Calculated properties

non-crystalline SiO2 with 4.1 surface OH groups per square nanometer, reaction [C2H2N3]* + MoCl5 → Cl* + [C2H2N3]MoCl4 at a full inhibitor layer of 1,2,4-triazole (bound by triazole + OH* → C2H2N3* + H2O; 3.4 per nm²), less one molecule per cell,, at a gas pressure of 10 Pa, in a 1.45 nm² simulation cell by transition-state theory on r2SCAN+rVV10 (remark: not checked against measurements; a higher saddle may lie on the way; an unconfirmed saddle; one patch of a glass that a learned potential made; the slab has a lower form; with estimated vibrations) => log10 of the pre-exponential factor for the reaction from the adsorbed state in s⁻¹ at 400 °C 13.2
aqueous cleavage of the Si-O bond of Si(OH)2-O in the ring Si(OH)2O(SiH2O)4 (a cluster model of SiO2) by HF with H3O⁺, 3 extra explicit H2O, [preassociated etchant] = 1 M, associative alternative to the lowest-energy path found by ωB97M-V/SMD//B3LYP-D4 (remark: this method missed its lab check) => activation free energy at 25 °C (largest rise from the reactants or any earlier minimum) 63.5 kJ/mol
Mo (110), bare, reaction [C4H7O]* + Mo(NtBu)2(NMe2)2 → NMe2* + [C4H7O]Mo(NtBu)2(NMe2)* (Mo(NtBu)2(NMe2)2 = bis(tert-butylimido)bis(dimethylamido)molybdenum) at a full inhibitor layer of butanal (bound by butanal → C4H7O* + ½ H2; 5.9 per nm²), less one molecule per cell,, at a gas pressure of 10 Pa, in a 1.54 nm² simulation cell by transition-state theory on optB88-vdW//r2SCAN+rVV10 (remark: not checked against measurements; from a constrained structure, not a true saddle; with estimated vibrations) => log10[k(250 °C)/s⁻¹] for the adsorbed precursor state reacting -42.4
cubic Y2O3 [Ia-3], Cl migration by the vacancy mechanism, path: the lowest for long-range travel, on O's site, paired with a vacancy of O, charge +3 by DFT-PBEsol (remark: a rival form or path lies close; not checked against measurements) => lowest principal value of the migration dipole tensor, P_saddle − ⟨P_ground⟩ with the ground state averaged over its orientations (positive when it dilates the lattice) -1.4 eV, middle principal value of the elastic dipole difference between the transition state and the orientational average of the ground state, positive for expansion 3.6 eV, largest principal value of the saddle-point elastic dipole tensor relative to the orientationally averaged ground-state dipole tensor (positive for lattice expansion) 12.2 eV
formation of HCl* and Al* from AlCl* and H* on Rh(111) by harmonic transition-state theory on r2SCAN+rVV10//rev-vdW-DF2 (remark: the same calculation in rev-vdW-DF2 missed its lab check on barriers; the slab's lower magnetic state isn't used) => log10 of the forward rate constant in site⁻¹ s⁻¹ at 200 °C and unit coverages -9.8, log10 of the forward rate constant in site⁻¹ s⁻¹ at 300 °C and unit coverages -5.6, log10 of the forward rate constant in site⁻¹ s⁻¹ at 400 °C and unit coverages -2.6, log10 of the site-normalized backward rate constant in s⁻¹ at unit coverages, 300 °C 12.7
Co (0001), bare, reaction C6H17N2Si* + H2 → SiMe2(NMe2)2 + H* at a full inhibitor layer of bis(dimethylamino)dimethylsilane (bound by SiMe2(NMe2)2 → SiC6H17N2* + ½ H2; 0.7 per nm²), at a gas pressure of 10 Pa, in a 1.47 nm² simulation cell by transition-state theory on optB88-vdW//r2SCAN+rVV10 (remark: r2SCAN+rVV10 missed its lab check on layers' densities and losses; a higher saddle may lie on the way) => log10(k_−1/s⁻¹) for the reverse step at 250 °C 5.0, log10 of the reactive sticking coefficient at 250 °C -3.2
CCCC(CF)O(a) → CCCC(C)O(a) + F(a) on the Al-terminated (001) face of θ-CuAl2 by r2SCAN+rVV10//rev-vdW-DF2 (remark: not checked against measurements; the surface itself rearranges) => ΔE_r (each adsorbed species calculated separately) -2.01 eV
free-standing (111) slab of monoclinic (P21/c) ZrO2 with 5 cation layers, under -3% biaxial strain, clean surfaces by one-shot HSE06 on r2SCAN+rVV10 orbitals and geometries (remark: not checked against measurements; the k-mesh can miss a band edge) => two-surface average ionization energy (IE) 8.07 eV, mean of the top- and bottom-surface EAs 2.57 eV, calculated band gap (counting any surface states) 5.50 eV
the gas-phase ion-pair formation e⁻ + SiH3CH2SiH2Me → CH3SiH2CH2SiH2⁺ (rearranged) + H⁻ + e⁻, parent molecule: 1,3-disilabutane by ωB97M-V//ωB97X-D3(BJ) (remark: not checked against measurements) => thermodynamic threshold energy at 0 K 9.33 eV
bare TiN(100) vs. amorphous SiO2 (4.1 OH nm⁻²), initial uptake of tricarbonyl(trimethylenemethane)ruthenium after the inhibitor ethanol (100 Pa; a full layer wherever it stays), precursor partial pressure 10 Pa by transition-state theory on optB88-vdW//r2SCAN+rVV10 (no better than guessing on published processes) (remark: r2SCAN+rVV10 missed its lab check on sticking probabilities; first steps on ideal surfaces, not a film's selectivity; one patch of a glass that a learned potential made; the limits are for a further step that takes 1 s or no time; the reference surface relaxed to a lower form; the slab has a lower form; this approach missed its lab check on selectivity; uptake on TiN(100) may be too low) => lower bound of log10 of the TiN(100)-to-SiO2 uptake-rate ratio at 250 °C -20.4, lower bound of log10 of the TiN(100)-to-SiO2 uptake-rate ratio at 350 °C -18.9, upper limit of log10 of the uptake rate on TiN(100) over that on SiO2 at 250 °C -18.1, upper limit of log10 of the uptake rate on TiN(100) over that on SiO2 at 350 °C -12.7
O_i in a melt-quenched a-InGaZnO4 model, dT/dt = -270 K/ps during the quench, at a site where it rests at charge 0 as a peroxide ion, with O bonded to Zn at 2.00 Å, In at 2.09 Å, and O bonded to In at 2.12 Å, Zn at 2.27 Å, Zn at 2.32 Å by DFT-HSE06 (remark: a learned potential made the glass; not checked against measurements, and a related check on crystals missed; a single hole may be bound too weakly; one site in one model; includes a lasting rearrangement of the glass) => effective U parameter (correlation energy) 0.49 eV
third activated complex formed as water breaks the Si–N bond of Si(OH)3-NH2 (a cluster mimicking silicon nitride) with the help of H2SO4 in an aqueous medium, 3 further explicit waters, etchant at 1 mol/L, its parts already together, associative path; at this point: Si-N breaks and H transfer by B3LYP-D4/C-PCM => internuclear distance of the scissile Si–N bond to the leaving group 2.541 Å, magnitude of the imaginary wavenumber 101 cm-1